Ti6FeRu (I4/mmm); DFT-r2SCAN; nearest-neighbour bond length d(Ti–Fe): 2.61 Å; nearest-neighbour bond length d(Ti–Ru): 2.61 Å; Ti–Ti nearest-neighbor distance: 2.83 Å
Ba5PdSe4 (I4/mmm); r2SCAN+rVV10; nearest-neighbour bond length d(Ba–Pd): 3.24 Å; nearest-neighbour bond length d(Ba–Se): 3.28 Å
Nb3Ni2 (I4/mmm); DFT-r2SCAN; nearest-neighbour bond length d(Nb–Ni): 2.61 Å; Nb–Nb nearest-neighbor distance: 2.84 Å
francisite-type BiCu3O2(SeO3)2Br; r2SCAN+rVV10; nearest-neighbour bond length d(Se–O): 1.69 Å; nearest-neighbour bond length d(Cu–O): 1.92 Å; nearest-neighbour bond length d(Bi–O): 2.27 Å; nearest-neighbour bond length d(Cu–Br): 3.09 Å
Y4IrTe2S (P2/m); r2SCAN+rVV10; nearest-neighbour bond length d(Y–Ir): 2.75 Å; nearest-neighbour bond length d(Y–S): 2.83 Å; nearest-neighbour bond length d(Y–Te): 3.10 Å
NaTlSnF6 (P312); DFT-r2SCAN; nearest-neighbour bond length d(Sn–F): 1.98 Å; nearest-neighbour bond length d(Na–F): 2.30 Å; nearest-neighbour bond length d(Tl–F): 2.80 Å
La2AgZn2 (C2/m); DFT-r2SCAN; Zn–Zn nearest-neighbor distance: 2.48 Å; nearest-neighbour bond length d(Ag–Zn): 2.68 Å; nearest-neighbour bond length d(La–Zn): 3.06 Å; nearest-neighbour bond length d(La–Ag): 3.10 Å
C8H8N18O8 (P-1); r2SCAN+rVV10; nearest-neighbour bond length d(H–N): 1.01 Å; nearest-neighbour bond length d(O–N): 1.22 Å; nearest-neighbour bond length d(C–N): 1.31 Å
Y2AuSi (Amm2); DFT-r2SCAN; nearest-neighbour bond length d(Au–Si): 2.72 Å; nearest-neighbour bond length d(Y–Au): 3.01 Å; nearest-neighbour bond length d(Y–Si): 3.01 Å
Ag3TeSe2 (C2/m); r2SCAN+rVV10; nearest-neighbour bond length d(Ag–Se): 2.56 Å; nearest-neighbour bond length d(Te–Se): 2.62 Å
Ca4Ag2AuZn (R-3m); DFT-r2SCAN; nearest-neighbour bond length d(Ca–Au): 3.11 Å; nearest-neighbour bond length d(Ca–Ag): 3.12 Å; nearest-neighbour bond length d(Ca–Zn): 3.18 Å
Pt2BiTe (P-3m1); r2SCAN+rVV10; nearest-neighbour bond length d(Pt–Te): 2.67 Å; Pt–Pt nearest-neighbor distance: 2.72 Å; nearest-neighbour bond length d(Pt–Bi): 2.73 Å
Y4Rh3Zn (P4/mmm); DFT-r2SCAN; nearest-neighbour bond length d(Y–Rh): 2.96 Å; nearest-neighbour bond length d(Y–Zn): 3.02 Å
CaBr4 (P-1); r2SCAN+rVV10; Br–Br nearest-neighbor distance: 2.44 Å; nearest-neighbour bond length d(Ca–Br): 2.91 Å
C10H10CuN6O6 (P-1); r2SCAN+rVV10; nearest-neighbour bond length d(C–H): 1.08 Å; nearest-neighbour bond length d(O–N): 1.22 Å; nearest-neighbour bond length d(C–N): 1.33 Å; nearest-neighbour bond length d(Cu–N): 1.99 Å
Cm2O2(CN2) (P-3m1); DFT-r2SCAN; nearest-neighbour bond length d(C–N): 1.23 Å; minimum Cm–O interatomic distance: 2.32 Å
Sc5Mn2C7 (Cmmm); DFT-r2SCAN; C–C nearest-neighbor distance: 1.34 Å; nearest-neighbour bond length d(Mn–C): 1.96 Å; nearest-neighbour bond length d(Sc–C): 2.17 Å
SrMgZn (P4/nmm); DFT-r2SCAN; nearest-neighbour bond length d(Mg–Zn): 2.88 Å; nearest-neighbour bond length d(Sr–Zn): 3.38 Å
Ta3Mn8Zn (P3m1); DFT-r2SCAN; Mn–Mn nearest-neighbor distance: 2.39 Å; nearest-neighbour bond length d(Mn–Zn): 2.81 Å; nearest-neighbour bond length d(Ta–Mn): 2.84 Å; Ta–Ta nearest-neighbor distance: 2.84 Å
MoMn3Ga2C2 (P3m1); DFT-r2SCAN; nearest-neighbour bond length d(Mn–C): 1.98 Å; nearest-neighbour bond length d(Mo–C): 2.11 Å; nearest-neighbour bond length d(Mn–Ga): 2.65 Å
Ba2MnPaS5 (Cmc2_1); r2SCAN+rVV10; nearest-neighbour bond length d(Mn–S): 2.32 Å; nearest-neighbour bond length d(Pa–S): 2.66 Å; nearest-neighbour bond length d(Ba–S): 3.07 Å
Ra2Si5N8 (Pmn21); DFT-r2SCAN; nearest-neighbour bond length d(Si–N): 1.67 Å; nearest-neighbour bond length d(Ra–N): 2.76 Å
Ti3Ta2MoB4 (Amm2); DFT-r2SCAN; B–B nearest-neighbor distance: 1.80 Å; nearest-neighbour bond length d(Mo–B): 2.39 Å; nearest-neighbour bond length d(Ta–B): 2.40 Å; nearest-neighbour bond length d(Ti–B): 2.40 Å
Ba6N3I2Cl (P-3m1); r2SCAN+rVV10; nearest-neighbour bond length d(Ba–N): 2.80 Å; nearest-neighbour bond length d(Ba–Cl): 3.31 Å; nearest-neighbour bond length d(Ba–I): 3.62 Å